DFT results

Crystal & Case & Theory & Calculated band gap [eV] \\
\hline
SrSnSe2Te & sheet & DFT-r2SCAN & 0.00 \\